DFT results

BEEF-vdW run on monoclinic Sc4BBrCl4 (C2/m, #12), neutral chlorine-site vacancy (4-fold site), calculated in a cell of 30 atoms finished: density of states within about 0.4 eV of the Fermi energy = 0.467 states/eV per atom
HSEsol run on Tl4SiS4 (Cc), Cd substituting for Tl (site 1 of 4), 6.25% Cd finished: calculated largest energy gap near the Fermi level = 1.042 eV, calculated E_gap (HOMO-LUMO) = 0.532 eV, total magnetic moment per cell = 1 μB, maximum site-projected spin moment = 0.155 μB [observed: undoped Tl4SiS4 (phase not stated): band gap 2.2 eV]
DFT-LDA run on cubic HfNiGe(110) surface (F-43m, #216), d_slab = 12.3 Å finished: IP = 4.33 eV
HSE06 hybrid DFT run on monoclinic FeIr5(010) surface (Cm, #8), d_slab = 6.8 Å finished: magnetic moment = 0.86 μB/atom
r2SCAN meta-GGA run on monoclinic WInO4 (P21/c, #14) finished: cell length a = 5.716 Å, cell parameter along the b axis = 4.756 Å, c-axis length = 5.696 Å, ρ = 8.319 g/cm³, average nearest-neighbor distance ⟨dNN⟩ = 1.971 Å, cell angle beta (conventional cell) = 110.8 °
DFT-LDA run on tetragonal Co3GaAl2 (P4/mmm, #123) finished: calculated VBM–CBM gap = 0.00 eV
HSE06 hybrid DFT run on trigonal MoP (P3m1, #156), aluminum substituting for molybdenum, 1/18 substitution (remark: doubtful: it includes the strain energy of another functional's geometry) finished: substitution energy E_sub = 2.54 eV
DFT-LDA run on In3Al3P4Sb2 (P1), neutral In vacancy (next to 3 P and 1 Sb), 48-atom cell, from the pure elements (remark: doubtful: it includes the strain energy of another functional's geometry) finished: formation energy E_f = 2.40 eV
optB88-vdW run on Mo4S6TeSe (P1) finished: hole effective mass mh* harmonically averaged over directions = 0.955 m0
r2SCAN meta-GGA run on IrB3 (P-6m2), (11-20) surface, 7.3 Å film finished: electron work function = 5.51 eV
r2SCAN meta-GGA run on tetragonal Ba2MgAu(110) surface (P4/mmm, #123), d_slab = 8.5 Å finished: electron work function = 2.38 eV
r2SCAN-L run on trigonal Ni2AuInSb (P3m1, #156) finished: calculated VBM–CBM gap = 0.00 eV
r2SCAN meta-GGA run on orthorhombic Al2Se3(110) surface (Imm2, #44), d_slab = 7.3 Å finished: specific surface energy = 0.46 J/m²
DFT (PBEsol) run on YBiO2I2, tellurium substituting for iodine (next to 1 Bi, 4 I, 4 O and 4 Y) in a sheet, 1/8 substitution finished: substitution energy E_sub = 2.20 eV
rVV10 run on Nb2CSTe (P3m1) finished: c44 = 22.51 GPa, ν_VRH = 0.238
BLYP run on tetragonal ZrVSb(001) surface (I4/mmm, #139), d_slab = 14.3 Å finished: density of states within about 0.2 eV of the Fermi energy = 0.773 states/eV per atom
r2SCAN meta-GGA run on monoclinic KMnF4(010) surface (P21/c, #14), d_slab = 3.8 Å finished: maximum site-projected spin moment = 3.346 μB
r2SCAN meta-GGA run on tetragonal LaFeSi3(100) surface (I4mm, #107), d_slab = 6.2 Å (remark: doubtful: the cells may be in different spin or electronic states, so their differences needn't come from the stated change) finished: specific surface energy = 1.37 J/m²
r2SCAN+rVV10 run on monoclinic Pb2FeBiO6(010) surface (C2/m, #12), d_slab = 5.7 Å (remark: not the ground state) finished: maximum site-projected spin moment = 2.101 μB
HSE06+D3 run on monoclinic InGa2Te3 (C2/m, #12), nanosheet, 2L finished: average nearest-neighbor distance ⟨dNN⟩ = 2.617 Å, vertical distance between the top and bottom atoms = 13.62 Å, average layer-to-layer distance = 7.861 Å
DFT (PBEsol) run on TlCdAsBr6 (P312) finished: wavenumber of the lowest-lying optical phonon at the Brillouin zone centre (negative if imaginary) = 22.61 cm^-1
DFT (PBEsol) run on triclinic CsTiSeS2 (P-1, #2) finished: volume per atom = 30.3 Å³ per atom
HSE06 hybrid DFT run on orthorhombic Sr2CaP4(010) surface (Fdd2, #43), d_slab = 8.6 Å finished: specific surface energy = 0.52 J/m²
HISS run on CaCoSb2 (P4/nmm), (101) surface, 7.8 Å film finished: electron work function = 4.79 eV
BEEF-vdW run on trigonal Zr3InCN (P-3m1, #164), neutral zirconium antisite on the indium site, calculated in a cell of 36 atoms finished: density of states within about 0.4 eV of the Fermi energy = 0.450 states/eV per atom
r2SCAN meta-GGA run on hexagonal Y3Pt2AuZn3(10-10) surface (P-62m, #189), d_slab = 18.9 Å finished: electron work function = 3.27 eV
DFT (PBEsol) run on YNi2Sb2, thin film exposing the (100) face, around 9 Å in thickness, indices relative to the ordered structure's axes, outermost Ni exchanged for Cu finished: electron work function = 4.27 eV
r2SCAN+SOC run on tetragonal Sr2AgCu3Sb4 (P-4m2, #115), neutral copper-site vacancy (5-fold site), calculated in a cell of 30 atoms finished: density of states within about 0.4 eV of the Fermi energy = 0.340 states/eV per atom
r2SCAN meta-GGA run on orthorhombic PtOF2 (Pca21, #29), nanosheet, 2L finished: conduction-band effective mass = 1.69 m0
DFT (PBEsol) run on hexagonal SrAl2As2 (P63/mmc, #194), neutral strontium self-interstitial, calculated in a cell of 40 atoms finished: greatest distance moved by any host atom = 1.214 Å
optB88-vdW run on monoclinic SnSb4Se7 (P21/m, #11), indium substituting for tin, 1/4 substitution finished: calculated largest energy gap near the Fermi level = 0.329 eV, calculated E_gap (HOMO-LUMO) = 0.000 eV
DFT-LDA run on tetragonal YbPb(110) surface (P4/mmm, #123), d_slab = 12.5 Å (remark: doubtful) finished: density of states within about 0.2 eV of the Fermi energy = 0.558 states/eV per atom